With DFT (r2SCAN), we obtain for intermetallic Ba$_2$Pb [Pnma] a ΔH$_f$ of -0.74 eV/atom. In the lab, Ba2Pb (Pnma) shows a formation enthalpy of -201 kJ/mol. With DFT (PBEsol), we obtain for potassium yttrium germanide (KYGe$_4$) [P$\bar{3}$m1] a lowest principal resistivity ρ$_{min}$ at 300 K (phonon scattering only) of 34.72 uOhm cm, a ratio of the largest to the smallest principal resistivity of 4.36, a resistivity due to phonon scattering at 77 K, calculated with Ziman's formula of 8.25 uOhm cm, a phonon-limited TCR at 300 K of 0.36 % per K, a Drude transport lifetime τ$_{tr}$ at T = 300 K of 22.6 fs and a plasma frequency (PBEsol) of 2.15 eV. With DFT (r2SCAN), we obtain for intermetallic TiRu$_2$Zn [Fm$\bar{3}$m] a D$_{calc}$ of 9.45 g/cm^3, a signed distance to the hull of all other phases (positive above) of 102 meV atom⁻¹, a cohesive energy E$_c$ of 5.06 eV/atom and a D(E$_F$) of 1.35 per eV per atom. Calculations on barium zirconium niobium oxide (Ba$_2$ZrNb$_4$O$_9$) [P4/mmm] with DFT (r2SCAN) yield a mean atomic volume of 13.7 Å³ per atom.